Formula; Case; Functional; Remark; Result
amorphous In-Ga-Zn oxide (In:Ga:Zn = 2:1:3); "O atom (bonded to 2 In and 2 Zn; 3.66 Å from the defect) at an O vacancy (charge +2; the missing O was bonded to 3 In and 1 Ga; nearest metals In at 2.2 Å, In at 2.3 Å, In at 2.5 Å, Ga at 2.6 Å and Ga at 3.1 Å)"; HSE06 on r2SCAN geometries; "such values missed their lab check; a learned potential made the glass; the sign means little, as η is near 1"; nuclear quadrupole coupling constant C_Q of ¹⁷O 3.11 MHz
amorphous In-Ga-Zn oxide (In:Ga:Zn = 4:1:1); "O atom (neighbours Ga at 1.93 Å (which has 4 O), Ga at 2.08 Å (4 O), In at 2.13 Å (6 O), In at 2.21 Å (6 O); 2.58 Å from the defect) at interstitial H (charge -1; as H on metal; nearest metals Ga at 1.6 Å, In at 2.8 Å, In at 3.1 Å, In at 3.3 Å and Ga at 3.3 Å)"; HSE06 on r2SCAN geometries; "such values missed their lab check; a learned potential made the glass; usually not the lowest form at this charge"; "nuclear quadrupole coupling constant C_Q of ¹⁷O 1.91 MHz; EFG asymmetry parameter η 0.13"
amorphous In-Ga oxide (In:Ga = 1:2); "O atom (bonded to 1 In and 2 Ga; 2.90 Å from the defect) at interstitial H (charge +1; as a hydroxyl; nearest metals Ga at 2.3 Å, In at 2.6 Å, In at 2.6 Å, Ga at 2.7 Å and Ga at 2.7 Å)"; DFT (r2SCAN); "such values missed their lab check; a learned potential made the glass"; "nuclear quadrupole coupling constant C_Q of ¹⁷O 5.39 MHz; EFG asymmetry parameter η 0.57"
amorphous In-Ga-Zn oxide (In:Ga:Zn = 2:3:1); "O atom (bonded to 3 In; 2.62 Å from the defect) at an O vacancy with one H 3.4 Å away (charge -1; as H on metal; the missing O was bonded to 2 In, 1 Ga and 1 Zn; the metals nearest to the vacant site are In at 1.5 Å, In at 1.8 Å, In at 2.6 Å, In at 2.8 Å and Ga at 3.4 Å)"; DFT (r2SCAN); "such values missed their lab check; a learned potential made the glass; metals trap two of the electrons, and in HSE06 such forms are almost never as stable as charge +1"; "nuclear quadrupole coupling constant C_Q of ¹⁷O 5.54 MHz; EFG asymmetry parameter η 0.59"
amorphous 1:1:4 indium-gallium-zinc oxide; "O atom (bonded to 1 Ga and 2 Zn; 1.90 Å from the defect) at interstitial H (charge -1; as a hydroxyl; nearest metals Ga at 2.5 Å, Zn at 2.6 Å, Zn at 2.6 Å, Zn at 2.9 Å and Ga at 2.9 Å)"; HSE06 on r2SCAN geometries; "such values missed their lab check; a learned potential made the glass; it may ionize in a larger cell; metals trap two of the electrons, and in HSE06 such forms are almost never as stable as charge +1"; nuclear quadrupole coupling constant C_Q of ¹⁷O 3.30 MHz
amorphous 1:1:2 indium-gallium-zinc oxide; "O atom (bonded to 1 In, 1 Ga and 1 Zn; 2.79 Å from the defect) at an O vacancy with one H 2.1 Å away (charge -1; as H on metal; the missing O was bonded to 2 Ga and 1 Zn; the metals nearest to the vacant site are Ga at 1.4 Å, Ga at 1.4 Å, Zn at 2.1 Å, In at 3.1 Å and Zn at 3.1 Å)"; HSE06 on r2SCAN geometries; "such values missed their lab check; a learned potential made the glass; metals trap two of the electrons, and in HSE06 such forms are almost never as stable as charge +1"; nuclear quadrupole coupling constant C_Q of ¹⁷O 5.51 MHz
a-In-Ga-O (cation ratio In:Ga = 1:1); O atom (bonded to 2 In and 2 Ga at 1.84 to 2.53 Å), undefected host, quenched structure no. 7; HSE06 on r2SCAN geometries; "such values missed their lab check; a learned potential made the glass"; nuclear quadrupole coupling constant C_Q of ¹⁷O -3.79 MHz
amorphous 1:4:1 indium-gallium-zinc oxide; "O atom (bonded to 3 Ga; 2.27 Å from the defect) at interstitial H (charge +1; as a hydroxyl; nearest metals Ga at 2.4 Å, Ga at 2.4 Å, Ga at 2.8 Å, Zn at 3.0 Å and Ga at 3.1 Å)"; DFT (r2SCAN); "such values missed their lab check; a learned potential made the glass"; "nuclear quadrupole coupling constant C_Q of ¹⁷O 5.00 MHz; EFG asymmetry parameter η 0.63"
amorphous In-Ga-Zn oxide (In:Ga:Zn = 3:1:2); "O atom (bonded to 1 In and 2 Ga; 2.64 Å from the defect) at an O vacancy holding one H (charge -1; as H on metal; the missing O was bonded to 1 In, 1 Ga and 2 Zn; nearest metals Ga at 2.0 Å, Zn at 2.1 Å, Zn at 2.1 Å, In at 2.5 Å and Ga at 3.3 Å)"; LAK on r2SCAN geometries; "such values missed their lab check; a learned potential made the glass; it may ionize in a larger cell; metals trap two of the electrons, and in HSE06 such forms are almost never as stable as charge +1"; nuclear quadrupole coupling constant C_Q of ¹⁷O 4.27 MHz
amorphous 1:2:1 indium-gallium-zinc oxide; "O atom (neighbours Ga at 1.85 Å (which has 4 O), Ga at 2.08 Å (5 O), In at 2.12 Å (5 O); 2.16 Å from the defect) at an O vacancy (charge +2; the missing O was bonded to 1 In and 3 Ga; nearest metals In at 2.0 Å, Ga at 2.3 Å, Ga at 2.3 Å, Ga at 2.6 Å and Ga at 3.4 Å)"; HSE06 on r2SCAN geometries; "such values missed their lab check; a learned potential made the glass; includes a lasting rearrangement of the glass"; "nuclear quadrupole coupling constant C_Q of ¹⁷O 4.75 MHz; EFG asymmetry parameter η 0.43"
amorphous 1:3:6 indium-gallium-zinc oxide; O atom (bonded to 1 In and 2 Zn at 1.92 to 2.07 Å), undefected host, quenched structure no. 7; HSE06 on r2SCAN geometries; "such values missed their lab check; a learned potential made the glass"; nuclear quadrupole coupling constant C_Q of ¹⁷O 4.08 MHz
amorphous In-Ga oxide (In:Ga = 3:1); O atom (bonded to 3 In and 1 Ga at 1.87 to 2.36 Å), defect-free, quenched sample 8; DFT (r2SCAN); "such values missed their lab check; a learned potential made the glass; the sign means little, as η is near 1"; "nuclear quadrupole coupling constant C_Q of ¹⁷O 1.91 MHz; EFG asymmetry parameter η 0.91"
amorphous 5:1:3 indium-gallium-zinc oxide; "O atom (bonded to 2 In and 1 Zn; 2.51 Å from the defect) at interstitial H (charge -1; as H on metal; nearest metals In at 1.8 Å, In at 1.9 Å, Zn at 2.7 Å, Zn at 3.4 Å and In at 3.4 Å)"; DFT (r2SCAN); "such values missed their lab check; a learned potential made the glass; usually not the lowest form at this charge; includes a lasting rearrangement of the glass"; "nuclear quadrupole coupling constant C_Q of ¹⁷O 5.10 MHz; EFG asymmetry parameter η 0.59"
amorphous In2O3 (a-In2O3); O atom (bonded to 4 In at 2.16 to 2.34 Å), undefected host, quenched structure no. 7; HSE06 on r2SCAN geometries; "such values missed their lab check; a learned potential made the glass"; nuclear quadrupole coupling constant C_Q of ¹⁷O 4.05 MHz
amorphous In-Zn oxide (In:Zn = 1:5); "O atom (bonded to 4 Zn; 3.19 Å from the defect) at interstitial H (charge -1; as a hydroxyl; nearest metals Zn at 2.4 Å, Zn at 2.4 Å, Zn at 2.6 Å, Zn at 2.8 Å and In at 2.9 Å)"; HSE06 on r2SCAN geometries; "such values missed their lab check; a learned potential made the glass; it may ionize in a larger cell; metals trap two of the electrons, and in HSE06 such forms are almost never as stable as charge +1"; nuclear quadrupole coupling constant C_Q of ¹⁷O -1.82 MHz
a-Ga-Zn-O (cation ratio Ga:Zn = 1:5); "O atom (bonded to 4 Zn; 2.53 Å from the defect) at an O vacancy holding two H (charge 0; as two H on metals; the missing O was bonded to 4 Zn; nearest metals Zn at 1.6 Å, Zn at 2.1 Å, Zn at 2.1 Å, Zn at 2.7 Å and Zn at 3.5 Å)"; LAK on r2SCAN geometries; "such values missed their lab check; a learned potential made the glass; includes a lasting rearrangement of the glass"; nuclear quadrupole coupling constant C_Q of ¹⁷O -2.09 MHz
a-In-Ga-O (cation ratio In:Ga = 1:5); "O atom (bonded to 2 Ga; to 1 In and 2 Ga without the defect; 3.98 Å from the defect) at an O vacancy (charge +2; the missing O was bonded to 1 In and 2 Ga; nearest metals Ga at 1.9 Å, In at 2.2 Å, Ga at 2.3 Å, Ga at 3.2 Å and Ga at 3.3 Å)"; HSE06 on r2SCAN geometries; "such values missed their lab check; a learned potential made the glass"; nuclear quadrupole coupling constant C_Q of ¹⁷O -5.91 MHz
amorphous 3:2:1 indium-gallium-zinc oxide; "O atom (bonded to 1 In and 2 Ga; 2.35 Å from the defect) at an O vacancy holding one H (charge -1; as H on metal; the missing O was bonded to 1 In, 1 Ga and 2 Zn; nearest metals Ga at 1.8 Å, Zn at 2.1 Å, In at 2.4 Å, Zn at 2.7 Å and Ga at 3.2 Å)"; LAK on r2SCAN geometries; "such values missed their lab check; a learned potential made the glass; it may ionize in a larger cell; metals trap two of the electrons, and in HSE06 such forms are almost never as stable as charge +1"; nuclear quadrupole coupling constant C_Q of ¹⁷O -4.76 MHz
amorphous Ga2O3; O atom (bonded to 3 Ga at 1.81 to 1.99 Å), defect-free, quenched sample 7; DFT (r2SCAN); "such values missed their lab check; a learned potential made the glass"; "nuclear quadrupole coupling constant C_Q of ¹⁷O 4.62 MHz; EFG asymmetry parameter η 0.66"
amorphous In-Zn oxide (In:Zn = 2:1); "O atom (bonded to 3 In; 3.06 Å from the defect) at an O vacancy holding one H (charge -1; as H on metal; the missing O was bonded to 3 In; nearest metals In at 1.7 Å, In at 1.9 Å, In at 2.2 Å, In at 3.3 Å and In at 3.7 Å)"; HSE06 on r2SCAN geometries; "such values missed their lab check; a learned potential made the glass; it may ionize in a larger cell; metals trap two of the electrons, and in HSE06 such forms are almost never as stable as charge +1"; nuclear quadrupole coupling constant C_Q of ¹⁷O -4.28 MHz
a-Ga-Zn-O (cation ratio Ga:Zn = 1:2); "O atom (bonded to 1 Ga and 2 Zn; 3.39 Å from the defect) at interstitial H (charge -1; as H on metal; nearest metals Zn at 1.7 Å, Zn at 1.8 Å, Zn at 1.9 Å, Zn at 2.6 Å and Zn at 3.3 Å)"; HSE06 on r2SCAN geometries; "such values missed their lab check; a learned potential made the glass; usually not the lowest form at this charge"; nuclear quadrupole coupling constant C_Q of ¹⁷O 4.14 MHz
a-In-Ga-O (cation ratio In:Ga = 2:1); "O atom (bonded to 3 Ga; 3.96 Å from the defect) at interstitial H (charge -1; as H on metal; nearest metals Ga at 1.6 Å, In at 2.5 Å, In at 2.8 Å, In at 3.0 Å and Ga at 3.2 Å)"; HSE06 on r2SCAN geometries; "such values missed their lab check; a learned potential made the glass; usually not the lowest form at this charge"; nuclear quadrupole coupling constant C_Q of ¹⁷O 5.50 MHz
amorphous InGaZnO4 (a-InGaZnO4); "O atom (bonded to 1 Ga and 2 Zn; 3.58 Å from the defect) at interstitial H (charge -1; as H on metal; nearest metals Ga at 1.7 Å, Zn at 1.7 Å, Zn at 2.7 Å, Ga at 3.3 Å and Ga at 3.3 Å)"; LAK on r2SCAN geometries; "such values missed their lab check; a learned potential made the glass; usually not the lowest form at this charge; includes a lasting rearrangement of the glass"; nuclear quadrupole coupling constant C_Q of ¹⁷O 5.10 MHz
a-In-Zn-O (cation ratio In:Zn = 5:1); O atom (bonded to 4 In at 2.06 to 2.63 Å), undefected host, quenched structure no. 3; HSE06 on r2SCAN geometries; "such values missed their lab check; a learned potential made the glass"; nuclear quadrupole coupling constant C_Q of ¹⁷O 1.74 MHz
a-Ga-Zn-O (cation ratio Ga:Zn = 1:1); "O atom (bonded to 4 Zn; 3.66 Å from the defect) at interstitial H (charge -1; as H on metal; nearest metals Ga at 1.6 Å, Zn at 2.2 Å, Ga at 2.5 Å, Zn at 2.9 Å and Zn at 3.0 Å)"; HSE06 on r2SCAN geometries; "such values missed their lab check; a learned potential made the glass; usually not the lowest form at this charge"; nuclear quadrupole coupling constant C_Q of ¹⁷O 2.91 MHz
a-In-Zn-O (cation ratio In:Zn = 1:2); O atom (bonded to 2 In and 2 Zn at 1.98 to 2.22 Å) (the lower in coupling of 2 such), undefected host, quenched structure no. 7; HSE06 on r2SCAN geometries; "such values missed their lab check; a learned potential made the glass"; nuclear quadrupole coupling constant C_Q of ¹⁷O 2.14 MHz
amorphous Ga-Zn oxide (Ga:Zn = 2:1); "O atom (bonded to 2 Ga and 2 Zn; 3.57 Å from the defect) at an O vacancy (charge +2; the missing O was bonded to 2 Ga and 2 Zn; nearest metals Ga at 2.1 Å, Ga at 2.3 Å, Zn at 2.4 Å, Zn at 2.7 Å and Ga at 3.6 Å)"; DFT (r2SCAN); "such values missed their lab check; a learned potential made the glass"; "nuclear quadrupole coupling constant C_Q of ¹⁷O -2.73 MHz; EFG asymmetry parameter η 0.48"
a-In-Zn-O (cation ratio In:Zn = 1:3); "O atom (neighbours Zn at 1.97 Å (which has 4 O), Zn at 2.11 Å (4 O), In at 2.18 Å (5 O), In at 2.26 Å (6 O); 2.54 Å from the defect) at interstitial H (charge -1; as H on metal; nearest metals Zn at 1.6 Å, In at 1.9 Å, Zn at 2.4 Å, Zn at 3.1 Å and Zn at 3.4 Å)"; DFT (r2SCAN); "such values missed their lab check; a learned potential made the glass; usually not the lowest form at this charge; the sign means little, as η is near 1"; "nuclear quadrupole coupling constant C_Q of ¹⁷O -1.85 MHz; EFG asymmetry parameter η 0.95"
amorphous 10:1:1 indium-gallium-zinc oxide; "O atom (bonded to 3 In; 3.88 Å from the defect) at interstitial H (charge -1; as a hydroxyl; nearest metals In at 2.6 Å, In at 2.6 Å, In at 2.7 Å, In at 2.8 Å and In at 3.1 Å)"; LAK on r2SCAN geometries; "such values missed their lab check; a learned potential made the glass; it may ionize in a larger cell; metals trap two of the electrons, and in HSE06 such forms are almost never as stable as charge +1"; nuclear quadrupole coupling constant C_Q of ¹⁷O 4.31 MHz
amorphous 1:3:2 indium-gallium-zinc oxide; O atom (bonded to 3 Ga at 1.81 to 1.89 Å), undefected host, quenched structure no. 6; HSE06 on r2SCAN geometries; "such values missed their lab check; a learned potential made the glass"; nuclear quadrupole coupling constant C_Q of ¹⁷O 6.12 MHz
amorphous In-Zn oxide (In:Zn = 1:1); "O atom (bonded to 3 In and 1 Zn; 3.44 Å from the defect) at an O vacancy (charge +2; the missing O was bonded to 4 In; nearest metals In at 2.2 Å, In at 2.3 Å, In at 2.4 Å, In at 2.8 Å and Zn at 3.2 Å)"; LAK on r2SCAN geometries; "such values missed their lab check; a learned potential made the glass; the sign means little, as η is near 1"; nuclear quadrupole coupling constant C_Q of ¹⁷O -1.79 MHz
amorphous 2:1:2 indium-gallium-zinc oxide; "O atom (of a hydroxyl; neighbours Zn at 1.93 Å (which has 4 O), Zn at 1.96 Å (4 O); H at 0.985 Å; 0.99 Å from the defect) at interstitial H (charge -1; as a hydroxyl; nearest metals Zn at 2.4 Å, In at 2.5 Å, Zn at 2.6 Å, Zn at 3.0 Å and In at 3.0 Å)"; DFT (r2SCAN); "such values missed their lab check; a learned potential made the glass; it may ionize in a larger cell; metals trap two of the electrons, and in HSE06 such forms are almost never as stable as charge +1; includes a lasting rearrangement of the glass; the sign means little, as η is near 1"; "nuclear quadrupole coupling constant C_Q of ¹⁷O -5.84 MHz; EFG asymmetry parameter η 0.98"